Ga₄CaSrO₈ [No. 44] by hybrid DFT (HSE06) => calculated maximum gap around the Fermi energy 4.752 eV, calculated E_gap (HOMO-LUMO) 4.752 eV
NbHf₂C₃ [No. 164] by DFT (r2SCAN) => D(E) averaged from about 0.4 eV below to about 0.4 eV above E_F 0.234 states/eV per atom
Pd₃Co₃Fe₂ [No. 156] by EAM (force field) => c44 47.27 GPa, Poisson's ratio (Voigt–Reuss–Hill average) 0.357, polycrystalline P-wave velocity 4.907 km s⁻¹, speed of sound (shear waves, polycrystal) 2.314 km s⁻¹, θ_D^el 331.4 K
BeZn3S2Se2 [R3m], (11-20) surface, 9.5 Å film by SG4 => electron affinity (EA) 3.43 eV
NbLi₃O₄ [No. 139], (100) facet, film 10.2 angstroms in thickness by rev-vdW-DF2 => electron affinity (EA) 4.81 eV
Al₅AgTi [No. 8] by hybrid DFT (HSE06) => volume 16.6 Å³ per atom
AgPt₄La [No. 216], cadmium dopant on a silver site (CdAg), 1-in-4 replacement by MACE-MPA-0 (machine-learned potential) => substitution energy E_sub -0.59 eV
SrAu2ZnGa [I-4m2] by AM05 => D(E) averaged from about 0.4 eV below to about 0.4 eV above E_F 0.454 states/eV per atom
LaCN₂F [No. 11], (110) facet, film 12.6 angstroms in thickness by DFT (PBEsol) => ionization potential 5.38 eV
Ti₄HfC₂N₃ [No. 12], (001) facet, film 4.8 angstroms in thickness by PET-OMAD-S (machine-learned potential) => surface energy γ 2.92 J/m²
Rh₂Co₆Ru [No. 71] by DFT (PBEsol) => D(E) averaged from about 0.4 eV below to about 0.4 eV above E_F 1.669 states/eV per atom, mixing enthalpy with respect to I4/mmm RuRh₈ and I4/mmm RuCo₈ 40.90 meV atom⁻¹
ZnTa2O6 [P42/mnm] by DFT (LDA) => calculated maximum gap around the Fermi energy 2.766 eV, calculated E_gap (HOMO-LUMO) 2.766 eV; vs experimental value: ZnTa2O6 (Pbcn): band gap 4.36 eV
Cr₂FeKO₈ [No. 12], neutral chromium self-interstitial (Crᵢ), 36 atoms per supercell by DFT (r2SCAN) (remark: not the ground state) => largest host-atom relaxation distance 0.673 Å
Cd₄S₃Te [No. 160] by HISS+SOC => calculated band gap 0.66 eV
GaTe [No. 166], atomically thin sheet, 2 layers thick by r2SCAN+D3(BJ) => electron affinity (EA) 3.90 eV
Sn₂Ti₂TaSe₁₀ [No. 12], atomically thin sheet, 1-layer slab by r2SCAN+D3(BJ) => cleaving energy 0.36 J/m²
SnLaMg₂Ge, (100)-oriented film, thickness ≈ 9 Å by DFT (PBEsol) => D(E) averaged from about 0.2 eV below to about 0.2 eV above E_F 0.660 states/eV per atom
AgSn2Sb3 [Cc], neutral Ag-on-Sn antisite (site 2 of 2), 36-atom cell by DFT (PBEsol) => D(E) averaged from about 0.4 eV below to about 0.4 eV above E_F 0.281 states/eV per atom
Al₇GaP₃As₅ [No. 6], neutral aluminum vacancy (VAl) (site 6 of 7), 32-atom simulation cell, with respect to the elemental phases by DFT (PBEsol) => defect formation energy 4.39 eV
Hf₅Sc₃N₈ [No. 166], neutral scandium vacancy (VSc), 32-atom simulation cell, with respect to the elemental phases by DFT (r2SCAN) => defect formation energy 3.26 eV
Ag2HgGeSSe3 [Cm], Bi substituting for Ge, 1 in 4 by PBEsol+D3(BJ) (remark: doubtful: it includes the strain energy of another functional's geometry) => substitution energy E_sub 1.09 eV
Ti3Mn3SiAs2 [P-62m], Sb substituting for As, 1 in 6 by DFT (r2SCAN) (remark: doubtful) => D(E) averaged from about 0.4 eV below to about 0.4 eV above E_F 0.645 states/eV per atom, spin polarization near E_F -17.49 %, net spin magnetisation per cell 22.97 μ_B, highest spin moment of any atom 3.321 μ_B
InAlGaN₃ [No. 9] by DFT (PBEsol) => strong-absorption onset (α = 10 μm⁻¹) 2.951 eV, reflectance at 589 nm 20.52 %, n(589 nm) 2.627, extinction coefficient at 589 nm 0.255, n(193 nm) 2.472, extinction coefficient at 193 nm 1.409
UCs₂Br₆ [No. 225] by hybrid DFT (HSE06) => calculated E_gap (HOMO-LUMO) 3.050 eV, highest spin moment of any atom 2.046 μ_B